crystal	case	functional	remark	reaction energy for dissociation at 0 K [eV]
Al(OH)3⁺ → Al(OH)2⁺ + OH (gas phase)	-	ωB97M-V//ωB97X-D3(BJ)	not checked against measurements; a structure keeps a stray imaginary mode	1.77
the gas-phase dissociation Pt(PF3)2⁺ → Pt(PF3)⁺ + PF3	-	ωB97M-V//ωB97X-D3(BJ)	not checked against measurements; far from the other functionals	1.92
gas-phase dissociation Br2⁺ → Br⁺ + Br	parent molecule: bromine	ωB97M-V//ωB97X-D3(BJ)	not checked against measurements	3.14
O atom loss from gas-phase RuO2I2⁻ to give RuOI2⁻	-	ωB97M-V//ωB97X-D3(BJ)	not checked against measurements; unsure, as CCSD(T) disagrees	3.96
the gas-phase dissociation Hf(SMe)4⁻ → Hf(SMe)3 + SMe⁻	-	ωB97M-V//ωB97X-D3(BJ)	not checked against measurements	3.23
gas-phase dissociation CF3CO⁻ → CF2CO⁻ (rearranged) + F	parent molecule: trifluoroacetyl radical	ωB97M-V//ωB97X-D3(BJ)	not checked against measurements	4.11
WF(NH2)⁺ → WF⁺ + NH2 (gas phase)	-	ωB97M-V//ωB97X-D3(BJ)	not checked against measurements	4.99
gas-phase dissociation TiCp2Cl2⁺ → TiCp2Cl⁺ + Cl	-	ωB97M-V//ωB97X-D3(BJ)	not checked against measurements	1.62
gas-phase reaction C2H5Cl⁺ → CH2ClCH2⁺ (rearranged) + H	parent molecule: chloroethane	ωB97M-V//ωB97X-D3(BJ)	not checked against measurements	1.04
gas-phase dissociation WPhCl5⁻ → WPhCl4 + Cl⁻	-	ωB97M-V//ωB97X-D3(BJ)	not checked against measurements; far from the other functionals	2.26
the gas-phase dissociation AsO(OH)2⁻ → AsO(OH)⁻ + OH	-	ωB97M-V//ωB97X-D3(BJ)	not checked against measurements	3.96
reaction SeO2Cl⁺(g, rearranged) → SeOCl(g) + O⁺(g)	-	ωB97M-V//ωB97X-D3(BJ)	not checked against measurements	6.50
gas-phase reaction SiFBrI2⁻ → SiFI2 + Br⁻	-	ωB97M-V//ωB97X-D3(BJ)	not checked against measurements	2.07
gas-phase dissociation InCl2(NHtBu)⁻ → InCl(NHtBu) + Cl⁻	-	ωB97M-V//ωB97X-D3(BJ)	not checked against measurements	2.08
Br atom loss from gas-phase HfCl3Br⁻ to give HfCl3⁻	-	ωB97M-V//ωB97X-D3(BJ)	not checked against measurements	4.34
the gas-phase dissociation WCl2Br3⁻ → WCl2Br2 + Br⁻	-	ωB97M-V//ωB97X-D3(BJ)	not checked against measurements; far from the other functionals	2.34